DFT results

transition-state theory on r2SCAN+rVV10 run on clean Cu(111) surface, reaction [C4H9S]* + Ru(dmpd)2 → dmpd* + [C4H9S]Ru(dmpd) (Ru(dmpd)2 = bis(2,4-dimethylpentadienyl)ruthenium) at a full inhibitor layer of butanethiol (bound by BuSH → C4H9S* + ½ H2; 6.1 per nm²), less one molecule per cell,, A = 1.48 nm², P = 10 Pa (remark: not checked against measurements; an inhibitor lifts off the surface, over an unknown barrier; from a constrained structure, not a true saddle; the final products' energy is unknown; with estimated vibrations) finished: log10(net TOF / s⁻¹) at 150 °C, without competing reactions = -50.9, log10(net TOF / s⁻¹) at 250 °C, without competing reactions = -41.3, log10(net TOF / s⁻¹) at 350 °C, without competing reactions = -34.8
transition-state theory on optB88-vdW//r2SCAN+rVV10 run on clean Ru(0001) surface, reaction Hf(MeCp)2Me2 → Hf(MeCp)2Me* + Me* (Hf(MeCp)2Me2 = dimethylbis(methylcyclopentadienyl)hafnium), A = 1.57 nm², P = 10 Pa (remark: r2SCAN+rVV10 missed its lab check on sticking probabilities; a higher saddle may lie on the way; a lower path may exist; other bonds change too; the adsorbed molecule has a nearly broken bond; with estimated vibrations) finished: log10(net TOF / s⁻¹) at 150 °C, without competing reactions = 4.1, log10(net TOF / s⁻¹) at 250 °C, without competing reactions = 4.1, log10(net TOF / s⁻¹) at 350 °C, without competing reactions = 4.0, log10(net TOF / s⁻¹) at 450 °C, without competing reactions = 4.0
transition-state theory on ωB97M-V//r2SCAN+rVV10 run on amorphous SiO2 with 4.1×10¹⁴ OH/cm², reaction O-H* + Ru(tmm)(CO)3 → O-Ru(CO)3(tmm·H)* (Ru(tmm)(CO)3 = tricarbonyl(trimethylenemethane)ruthenium) at a full inhibitor layer of benzoic acid (bound by PhCOOH + OH* → C7H5O2* + H2O; 3.4 per nm²), less one molecule per cell,, A = 1.45 nm², P = 10 Pa (remark: not checked against measurements; one patch of a glass that a learned potential made; the product can fall back, so it assumes a further step that takes 1 s; the slab has a lower form; with estimated vibrations) finished: log10(net TOF / s⁻¹) at 150 °C, without competing reactions = -18.4, log10(net TOF / s⁻¹) at 250 °C, without competing reactions = -17.6, log10(net TOF / s⁻¹) at 350 °C, without competing reactions = -17.1
transition-state theory on r2SCAN+rVV10 run on clean W(110) surface, reaction [C4H9S]* + Ru(tmm)(CO)3 → [C4H9S]Ru(tmm)(CO)2* + CO (Ru(tmm)(CO)3 = tricarbonyl(trimethylenemethane)ruthenium) at a full inhibitor layer of butanethiol (bound by BuSH → C4H9S* + ½ H2; 6.1 per nm²), A = 1.48 nm², P = 10 Pa (remark: not checked against measurements; from a constrained structure, not a true saddle; the final products' energy is unknown; with estimated vibrations) finished: log10(net TOF / s⁻¹) at 150 °C, without competing reactions = -97.5, log10(net TOF / s⁻¹) at 250 °C, without competing reactions = -79.5, log10(net TOF / s⁻¹) at 350 °C, without competing reactions = -67.3
transition-state theory on HSE06-D3(BJ)//r2SCAN+rVV10 run on amorphous HfO2 with 6.7 OH per nm², reaction O-H* + HfCl4 → O-HfCl3* + HCl at a full inhibitor layer of methanethiol (bound by MeSH + OH* → CH3S* + H2O; 3.3 per nm²), less one molecule per cell,, 1.19 nm² cell, gas at 10 Pa (remark: not checked against measurements; from a constrained structure, not a true saddle; one patch of a glass that a learned potential made; with estimated vibrations) finished: log10(net TOF / s⁻¹) at 150 °C, without competing reactions = 0.0, log10(net TOF / s⁻¹) at 250 °C, without competing reactions = 2.4, log10(net TOF / s⁻¹) at 350 °C, without competing reactions = 3.8
transition-state theory on rev-vdW-DF2//r2SCAN+rVV10 run on bare TiN(100), reaction Ru(EtCp)(NC4H4) → Ru(EtCp)* + NC4H4* (Ru(EtCp)(NC4H4) = (ethylcyclopentadienyl)(pyrrolyl)ruthenium) at a full inhibitor layer of acetylacetone (enol) (bound by Hacac → C5H7O2* + ½ H2; 3.4 per nm²), 1.78 nm² cell, gas at 10 Pa (remark: not checked against measurements; a surface atom is drawn up, over an unknown barrier; from a constrained structure, not a true saddle; its electronic state is in doubt; the final products' energy is unknown; with estimated vibrations) finished: log10(net TOF / s⁻¹) at 150 °C, without competing reactions = -76.9, log10(net TOF / s⁻¹) at 250 °C, without competing reactions = -62.4, log10(net TOF / s⁻¹) at 350 °C, without competing reactions = -52.6
transition-state theory on optB88-vdW//r2SCAN+rVV10 run on amorphous InGaZnO4 with 6.9×10¹⁴ OH/cm², reaction Hf(MeCp)2Me(OMe) → Hf(MeCp)2(OMe)* + Me* (with one of the surface's OH pulled off it and onto the Hf in the product's settled form, so that the unit has no bond to the surface; Hf(MeCp)2Me(OMe) = methoxo(methyl)bis(methylcyclopentadienyl)hafnium), A = 1.16 nm², P = 10 Pa (remark: r2SCAN+rVV10 missed its lab check on sticking probabilities; a product has no bond to the surface, and might desorb; one patch of a glass that a learned potential made; the product can fall back, so it assumes a further step that takes 1 s; the slab has a lower form; with estimated vibrations) finished: log10(net TOF / s⁻¹) at 150 °C, without competing reactions = 4.1, log10(net TOF / s⁻¹) at 250 °C, without competing reactions = 3.8, log10(net TOF / s⁻¹) at 350 °C, without competing reactions = 2.3, log10(net TOF / s⁻¹) at 450 °C, without competing reactions = -0.4
transition-state theory on rev-vdW-DF2//r2SCAN+rVV10 run on clean Pt(111) surface, reaction C6H17N2Si* + H2O → SiMe2(NMe2)2 + OH* at a full inhibitor layer of bis(dimethylamino)dimethylsilane (bound by SiMe2(NMe2)2 → SiC6H17N2* + ½ H2; 1.2 per nm²), A = 1.67 nm², P = 10 Pa (remark: r2SCAN+rVV10 missed its lab check on layers' densities and losses; the loss may only thin the layer) finished: log10(net TOF / s⁻¹) at 150 °C, without competing reactions = -13.0, log10(net TOF / s⁻¹) at 250 °C, without competing reactions = -10.2, log10(net TOF / s⁻¹) at 350 °C, without competing reactions = -8.3, log10(net TOF / s⁻¹) at 450 °C, without competing reactions = -6.9
transition-state theory on r2SCAN+rVV10 run on amorphous Al2O3 with 7.2×10¹⁴ OH/cm², reaction O-[C3H9Si]* + WOCl4 → O-WOCl3* + [C3H9Si]Cl at a full inhibitor layer of (dimethylamino)trimethylsilane (bound by SiMe3(NMe2) + H* → SiC3H9* + C2H7N; 2.7 per nm²), less one molecule per cell,, A = 1.11 nm², P = 10 Pa (remark: not checked against measurements; one patch of a glass that a learned potential made; the slab has a lower form; with estimated vibrations) finished: log10(net TOF / s⁻¹) at 250 °C, without competing reactions = -1.7, log10(net TOF / s⁻¹) at 400 °C, without competing reactions = -1.4, log10(net TOF / s⁻¹) at 550 °C, without competing reactions = -1.2
transition-state theory on rev-vdW-DF2//r2SCAN+rVV10 run on amorphous Si3N4 with 4.3 NH2 and 4.3 NH per nm², reaction N-H* + Y(MeCp)3 → N-Y(MeCp)2* + MeCpH (Y(MeCp)3 = tris(methylcyclopentadienyl)yttrium), 1.16 nm² cell, gas at 10 Pa (remark: this method missed its lab check on sticking probabilities; its edge-sharing tetrahedra may be unusually reactive; one patch of a glass that a learned potential made; the reference surface relaxed to a lower form; the slab has a lower form) finished: log10(net TOF / s⁻¹) at 150 °C, without competing reactions = 0.0, log10(net TOF / s⁻¹) at 250 °C, without competing reactions = -0.5, log10(net TOF / s⁻¹) at 350 °C, without competing reactions = -0.8, log10(net TOF / s⁻¹) at 450 °C, without competing reactions = -1.0
transition-state theory on rev-vdW-DF2//r2SCAN+rVV10 run on clean Co(0001) surface, reaction Co(CO)3(NO) → O* + C3CoNO3*, A = 0.84 nm², P = 10 Pa (remark: this method missed its lab check on sticking probabilities; with estimated vibrations) finished: log10(net TOF / s⁻¹) at 150 °C, without competing reactions = 4.3, log10(net TOF / s⁻¹) at 250 °C, without competing reactions = 4.2, log10(net TOF / s⁻¹) at 350 °C, without competing reactions = 4.2, log10(net TOF / s⁻¹) at 450 °C, without competing reactions = 4.2
transition-state theory on ωB97M-V//r2SCAN+rVV10 run on amorphous TiO2 with 4.1×10¹⁴ OH/cm², reaction [C5H7O2]* + TiCl4 → Cl* + [C5H7O2]TiCl3* at a full inhibitor layer of acetylacetone (enol) (bound by Hacac + OH* → C5H7O2* + H2O; 2.0 per nm²), less one molecule per cell,, A = 1.46 nm², P = 10 Pa (remark: not checked against measurements; from a constrained structure, not a true saddle; one patch of a glass that a learned potential made; the product can fall back, so it assumes a further step that takes 1 s; with estimated vibrations) finished: log10(net TOF / s⁻¹) at 150 °C, without competing reactions = -6.8, log10(net TOF / s⁻¹) at 250 °C, without competing reactions = -8.0, log10(net TOF / s⁻¹) at 350 °C, without competing reactions = -8.9